DFT results

- Cu3AgBi2O6 [P21/c]: SevenNet-0 (machine-learned potential) (remark: doubtful: the cell and its end members may not have kept one structure) ΔH_mix relative to Ag2BiO3 (Pc) and Cu2BiO3 (Pc) -2.985 meV atom⁻¹